First-principles data

| Crystal | Space group | System | Method | Remark | Result |
|---|---|---|---|---|---|
| Hf1 Ni2 Si2 Ti1 | R3m | neutral nickel vacancy (next to 3 Hf, 4 Si and 1 Ti), pure-element reservoirs, 24-atom supercell | hybrid DFT (HSE06) | doubtful: it includes the strain energy of another functional's geometry | formation energy E$_{f}$ 1.94 eV |
| Cr1 F6 Na1 Rb2 | Fm$\bar{3}$m | - | hybrid DFT (HSE06) | - | net spin moment 0.30 Bohr magnetons per atom |